SiH3-SiH3 + F⁻ in water, Si-Si bond cleavage (cluster model of silicon), 4 further explicit waters, etchant at 1 mol/L, associative path by ωB97M-V/C-PCM//B3LYP-D4 (remark: this method missed its lab check) → ΔG of the product complex vs. separated reactants (25 °C) -45.4 kJ/mol
gas-phase dissociative ionization e⁻ + Cr(CO)4(NCMe) → Cr(CO)3(NCMe) + CO⁺ + 2 e⁻, NCMe: acetonitrile by PBE0-D3(BJ)//ωB97X-D3(BJ) (remark: not checked against measurements) → 0 K thermochemical threshold energy 15.38 eV
amorphous In2O3, O atom (bonded to 3 In at 2.03 to 2.15 Å) (the lower in coupling of 2 such), defect-free, quenched sample 7 by HSE06 on r2SCAN geometries (remark: such values missed their lab check; a learned potential made the glass) → ¹⁷O NMR quadrupolar coupling parameter C_Q 3.44 MHz
zirconium disilicide [Cmcm], Au_{i} center by r2SCAN meta-GGA → partial charge on gold from Bader analysis -2.11 e, Au magnetic moment 0 μB, trace of the relaxation volume tensor 22.2 Å3, closest Au-Si contact 2.38 Å, closest Au-Zr contact 2.93 Å
adsorbed Pd atom (Pd_ad) on free-standing monolayer 1T-PtS2 by r2SCAN+rVV10 (remark: not checked against measurements) → neutral defect formation energy referenced to fcc Pd 1.71 eV
gallium monophosphide, nearest-neighbor H_{i}–Si_{Ga} pair, charge 0, C3v symmetry, local vibrational mode: the 3rd highest of 4, 2-fold degenerate by HSE06 at r2SCAN's lattice → harmonic frequency calculated in the 64-atom host supercell with one k-point 484 cm-1
amorphous SiOCN containing 11 atomic percent hydrogen (modeled as Si40O40N18C10H14), reaction Si-N + H2S → Si-SH + H-N of one molecule with one Si-N bond, at one 1.81 Å bond picked as typical, with the attacked Si bonded to 2 O and 2 N, and the leaving N to 3 Si at angles of 106° and 127° to the bond, with the molecule beside it, before it reacts by r2SCAN+rVV10 (remark: the glass is a bond-switching model) → d(Si–N) between the attacked and leaving atoms 1.80 Å, distance of the molecule's sulfur atom from the attacked silicon atom 4.57 Å, interatomic distance between the reacting molecule's S and the migrating H 1.34 Å, N···H distance (leaving atom to transferred atom) 4.92 Å
adsorbate-free In0.5Ga0.5As(110), recoil ejection of Ga from the surface, kick 50° from the outward normal at a random open azimuth to the Ga atom, which has 3 Ga-As bonds to the surface and lies 0.84 Å below the highest atom, 1.46 nm² cell at 0 K by HSE06 on r2SCAN geometries (remark: not checked against measurements) → energy required to fully detach neutral Ga without re-optimisation of any atomic positions 5.82 eV
amorphous In-Ga-Zn oxide (In:Ga:Zn = 1:4:1), O atom (bonded to 1 In, 1 Ga and 2 Zn; 3.85 Å from the defect) at an O vacancy holding two H (charge +2; as one H on metal and a hydroxyl; the missing O was bonded to 3 Ga; nearest metals Ga at 1.5 Å, Zn at 2.9 Å, Ga at 3.0 Å, Ga at 3.0 Å and Ga at 3.0 Å) by r2SCAN meta-GGA (remark: not checked against measurements; a learned potential made the glass; includes a lasting rearrangement of the glass; without the cell's charged background, about 0.2 eV higher per unit of positive charge; with the core hole its sign may differ) → initial-state chemical shift of the O 1s binding energy from its mean in the defect-free film 0.07 eV, change in the atom's initial-state O 1s binding energy on introducing the defect -0.05 eV
Ta(HN(CH3)2)(NH)* dissociation to Ta(NH)* + HN(CH3)2* on ε-TaN(10-11) (N-terminated) by optB88-vdW//rev-vdW-DF2 (remark: the same calculation in rev-vdW-DF2 missed its lab check) → activation energy from the adsorbed reactant 0.79 eV
α-cristobalite SiO2(101) with 4.9 single silanols per nm², band of the Si-O stretch of O bonded to Hf and Si (mixed with the Hf-O stretch of O bonded to Hf and Si; one mode per cell) at the reacting site after the step Hf-O-H* + Zr(NMe2)4 → Hf-O-Zr(NMe2)3* + HNMe2 (earlier: HfCl4 binds at O-H and loses Cl as HCl, then H2O replaces the grafted group's Cl with OH, releasing HCl (three times)), 1.6 nm² cell by r2SCAN+rVV10 (remark: not checked against measurements; the product may have lower forms) → surface-normal component of the infrared intensity per cell 280 km/mol
pentatitanium trisilicide [P63/mcm], Mn5Si3-type structure by DFT (PBEsol) → unit-cell parameter a 7.407 Å, cell parameter along the c axis 5.069 Å [observed: a = 7.47, c = 5.16 Å (D8_8, Mn5Si3 type)]
SiO2/4H-SiC(11-20) system with nitrogen incorporation, N atom (bonded to 1 C at 1.55 Å and 2 Si at 1.78 to 1.80 Å; bonded to the added C; 0.9 Å into the 4H-SiC from the interface) at C on Si's site (charge 0; 0.9 Å into the 4H-SiC from the interface) in a stack by r2SCAN ΔSCF on HSE06 geometries (remark: atoms' shifts narrowly missed their lab check; one small model of the interface) → N 1s CEBE (zero at EV of 4H-SiC, scale calibrated to one measured line) 396.79 eV
diamond(100)-(2×1), with one H on each dimer atom, after replacing 7.9 H per nm² by Cl, reaction H(surface) + 1/2 Cl2(g) → Cl(surface) + 1/2 H2(g), 1.01 nm² cell by HSE06//r2SCAN+rVV10 (remark: r2SCAN+rVV10 missed its lab check on metals) → mean ΔE_rxn from zero up to this coverage 0.06 eV
indium gallium zinc oxide [P2/m], nearest-neighbor V_{Zn}–W_{In} pair, with its cations ordered, on the In site with 6 O neighbours at a mean 2.19 Å, net spin 1 μB at charge +2 and 0 μB at charge +1 by HISS (remark: such values missed their lab check) → 0 K emission peak width (FWHM) for capture of a CBM electron by the +2 charge state 0.48 eV
amorphous InZnO_x (In/Zn = 1/2), O atom (bonded to 4 In at 2.09 to 2.31 Å), defect-free, quenched sample 6 by HSE06 on r2SCAN geometries (remark: such values missed their lab check; a learned potential made the glass) → ¹⁷O NMR quadrupolar coupling parameter C_Q 2.23 MHz
amorphous HfO2 surface with 6.7 OH groups per nm², band of the O-H stretch of OH bonded to Hf (one mode per cell) at the reacting site before the step O-H* + SiMe3(NMe2) → O-SiMe3* + HNMe2, 1.2 nm² cell by r2SCAN+rVV10 (remark: such values missed their lab check in r2SCAN+rVV10; one small patch, and a learned potential made the glass) → ν̃_harm 3841 cm-1, anharmonic vibrational frequency in the Morse approximation 3654 cm-1, harmonic frequency with H replaced by D 2796 cm-1
reaction Hf(CH3O)(MeCp)(CH3)* → Hf(MeCp)(CH3)* + CH3O* on Hf/N-terminated HfN(100) by optB88-vdW//rev-vdW-DF2 (remark: this method puts whole depositions too far uphill) → reaction energy E_rxn, non-interacting separate adsorbates 0.48 eV
second intermediate in the aqueous cleavage of the Si-N bond of SiF-NH at a corner of the cage Si4(NH)6, whose other corners bear H (a cluster model of silicon nitride) by F⁻, 3 further explicit waters, etchant at 1 mol/L, associative path; at this point: adduct by ωB97M-V/SMD//B3LYP-D4 → Wiberg index of the scissile Si–N bond to the leaving group 0.74, IAO atomic charge on the departing N atom -1.20 e
amorphous GaZnO_x (Ga/Zn = 1/5), O atom (bonded to 1 Ga and 2 Zn; to 1 Ga and 3 Zn without the defect; 3.69 Å from the defect) at interstitial H (charge -1; as a hydroxyl; nearest metals Ga at 2.3 Å, Zn at 2.6 Å, Zn at 2.7 Å, Ga at 2.7 Å and Ga at 3.4 Å) by HSE06 on r2SCAN geometries (remark: such values missed their lab check; a learned potential made the glass; metals trap two of the electrons, and in HSE06 such forms are almost never as stable as charge +1) → ¹⁷O NMR quadrupolar coupling parameter C_Q 4.30 MHz
the reaction Si3H8* + Cl* → SiH3SiH2SiH2* + HCl* on Si-terminated NiSi2(111) precovered with 8.7 Cl per nm², 1.15 nm² cell by rev-vdW-DF2 (remark: not checked against measurements; the surface itself rearranges; the layer rearranges into a higher form than its reference, and a lower one may exist) → reaction energy E_rxn, non-interacting separate adsorbates 0.65 eV
Si on C's site near the interface of Al2O3 on 4H-SiC(0001), 3.2 Å into the 4H-SiC from interface 2, the C face, (000-1), of 4H-SiC against Al2O3, at a site bonded to 4 Si by HISS (remark: one site in one model; one charge is only metastable; the same calculation in HSE06 missed its lab check) → +2/+1 CTL referenced to the 4H-SiC VBM -0.17 eV
cubic Y2O3 [Ia-3], Ge on Y's site next to a vacancy of Y, charge -2, on the Y site with 6 O at 2.28 Å and the Y site with 6 O at 2.25 to 2.33 Å by r2SCAN meta-GGA → Bader effective charge of an individual O atom at a distance of 1.5 Å from the defect center -1.35 e, Bader effective charge of an individual O atom at a distance of 1.6 Å from the defect center -1.37 e, Bader effective charge of an individual Y atom at a distance of 2.8 Å from the defect center 2.20 e, Bader effective charge of an individual O atom at a distance of 2.8 Å from the defect center -1.42 e, Bader effective charge of an individual O atom at a distance of 3.0 Å from the defect center -1.43 e, Bader effective charge of an individual Y atom at a distance of 3.1 Å from the defect center 2.21 e
F-43m GaSb with [Ge_Sb] = 1.1×10²¹ cm⁻³ (6.25% of Sb sites), periodic array of neutral dopants, at the undoped r2SCAN+rVV10 lattice by r2SCAN meta-GGA → average linear lattice expansion if the cell were free to relax -0.472 %, linear lattice strain per unit dopant concentration -4.30 Å3
a-InGaZnO (In:Ga:Zn = 3:2:1), Zn atom (bonded to 5 O at 1.91 to 2.22 Å), defect-free, quenched sample 7 by r2SCAN meta-GGA (remark: such values missed their lab check; a learned potential made the glass) → electric quadrupole interaction constant C_Q(⁶⁷Zn) 21.4 MHz, asymmetry parameter of the nuclear quadrupole interaction 0.38
β-Si3N4 [P63/m], As on Si's site, charge -3, As relaxed off the site, like an interstitial beside a vacancy, no free-carrier scattering, 1e20 defects/cm³ by r2SCAN + T-matrix and Boltzmann transport (remark: this method missed its lab check on dopants that give free carriers; the defect's scattering is probably a little low; this method makes the pure crystal's conductivity far too high) → average inverse relaxation time for phonon-defect scattering at 2 THz 2.0 ns⁻¹, average inverse relaxation time for phonon-defect scattering at 3 THz 170 ns⁻¹, average inverse relaxation time for phonon-defect scattering at 4 THz 190 ns⁻¹, average inverse relaxation time for phonon-defect scattering at 6 THz 200 ns⁻¹, average inverse relaxation time for phonon-defect scattering at 8 THz 230 ns⁻¹, average inverse relaxation time for phonon-defect scattering at 12 THz 200 ns⁻¹
aluminium nitride, Ru_{Al} center, charge -1, spin 1, about C3v symmetry, nucleus: Al with 4 N at 1.85 to 1.92 Å, 2.92 Å from the atom with the most spin, mean of 3 alike by r2SCAN on HSE06 geometries (remark: the ground state is unsure; the isotropic part lacks core polarization) → isotropic ²⁷Al HFCC -1.17 MHz, axial part b of the aluminum-27 hyperfine interaction (A∥ = A_iso + 2b) 0.75 MHz
H_i in a-In-Si-O (In:Si = 5:1) by DD-PBE0 (remark: a learned potential made the glass; not checked against measurements; leaves out levels buried in the valence band; some of its traps are shallow in r2SCAN, and may ionise in a larger cell) → standard deviation of the filled Kohn-Sham defect-level position over sites, q = -1, as OH beside two trapped electrons 0.39 eV
zinc monoselenide, Cu_{Zn} center, in its lowest form at each charge by DD-r2SCAN (remark: not checked against measurements) → relaxation volume in charge state -1 with the Fermi level at the valence band maximum -4.8 Å3, Ω_rel for q = -1 with EF at the conduction-band minimum -16.0 Å3, change in formation energy per unit tensile biaxial strain in the (001) plane for charge state -1 with the Fermi level at the valence band maximum 16 meV/%, linear coefficient of E_f(ε) for uniaxial stress in the [110] direction, ε > 0 in tension, charge state -1, εF at the VBM 8 meV/%
amorphous GaZnO_x (Ga/Zn = 5/1), Ga atom (bonded to 5 O; 3.12 Å from the defect) at interstitial H (charge -1; as a hydroxyl; nearest metals Ga at 2.2 Å, Zn at 2.5 Å, Ga at 2.5 Å, Ga at 2.7 Å and Ga at 3.1 Å) by r2SCAN meta-GGA (remark: such values missed their lab check; a learned potential made the glass; metals trap two of the electrons; includes a lasting rearrangement of the glass) → NQCC C_Q for Ga-71 -17.1 MHz, asymmetry parameter of the nuclear quadrupole interaction 0.51
4H-SiC(000-1):H (one H per top C atom) following adsorption of 1.0 HCl per square nanometre, 0.98 nm² cell by HSE06//r2SCAN+rVV10 (remark: a rebuilt layer, which a real surface needn't reach; on the hexagonally stacked one of this polytype's two terraces; r2SCAN+rVV10 missed its lab check on level shifts) → ΔE_vac vs. the unmodified surface (referenced to the potential deep in the slab) 0.75 eV
glassy Hf2Si2O5N2, reaction Hf-N + H2 → Hf-H + H-N of one molecule with one Hf-N bond, at one 2.05 Å bond picked for a low transition state, with the attacked Hf bonded to 4 O and 1 N, and the leaving N to 1 Si and 2 Hf at angles of 99° and 122° to the bond by r2SCAN+rVV10 (remark: a learned potential made the glass; other bonds change too; the attacked bond doesn't fully break) → ZPE correction to ΔE_rxn (relative to the separated gas molecule and glass) 0.27 eV